According to DFT-r2SCAN, TaNb2O5 in R-3, No. 148 has a net moment of 0.0 μB/atom. According to r²SCAN+rVV10, HfCO4 in P21, No. 4 has a net moment of 0.0 μB/atom. According to r²SCAN+rVV10, MnCuZnP2 in Pmc21, No. 26 has a net moment of 0.0 μB/atom. According to r²SCAN+rVV10, Mo5N6 in P63/mcm, No. 193 has a net moment of 0.0 μB/atom. At the DFT-r2SCAN level, Mn2Fe2GaGe in P3m1, No. 156 (remark: the magnetic order is undecided) shows a net moment of 0.5 μB/atom. At the r²SCAN+rVV10 level, Gd2PdAuSe5 in P-1, No. 2 (remark: the magnetic order is undecided) shows a net moment of 0.0 μB/atom. At the DFT-r2SCAN level, Co3Al4 in R-3m (remark: the magnetic order is undecided) shows a net moment of 0.0 μB/atom. At the r²SCAN+rVV10 level, TiAgAu2P5 in C2/m, No. 12 shows a net moment of 0.0 μB/atom. According to SCAN, Ba2BeP2 in Ibam, No. 72 has a net moment of 0.0 μB/atom. At the DFT-r2SCAN level, FeB3 in P-6m2, No. 187 shows a net moment of 0.4 μB/atom. According to r²SCAN+rVV10, Zn5CN2 in P-4m2, No. 115 has a net moment of 0.0 μB/atom. At the DFT-r2SCAN level, WO3 in P4mm, No. 99 shows a net moment of 0.0 μB/atom. According to DFT-r2SCAN, Cu3Zn2O5 in C2 has a net moment of 0.0 μB/atom. At the DFT-HSE06 level, ZnGaAlAs2Se in Pmn21, No. 31 shows a net moment of 0.0 μB/atom. According to r²SCAN+rVV10, RhSiSe3Cl in R-3 has a net moment of 0.0 μB/atom. According to r²SCAN+U, SrBiFe3O7 in P21 has a net moment of 0.0 μB/atom. At the DFT-r2SCAN level, NaZnBi6 in Amm2 shows a net moment of 0.0 μB/atom. At the r²SCAN+U level, CuBe2O3 in P42/mmc, No. 131 shows a net moment of 0.0 μB/atom. According to r²SCAN+rVV10, Fe2NbSb in Pmn21, No. 31 (remark: the magnetic order is undecided) has a net moment of 0.0 μB/atom. At the DFT-r2SCAN level, Ta2CN in I41/amd shows a net moment of 0.0 μB/atom. According to DFT-r2SCAN, FeAuSi2 in P4/mmm, No. 123 has a net moment of 0.0 μB/atom. At the DFT-r2SCAN level, HfTa2Sn3 in P212121, No. 19 shows a net moment of 0.0 μB/atom. According to DFT-r2SCAN, Ba2RhNbO6 in Fm-3m, No. 225 has a net moment of 0.0 μB/atom. At the DFT-r2SCAN level, Cs7(CN)Cl6 in P1, No. 1 shows a net moment of 0.0 μB/atom.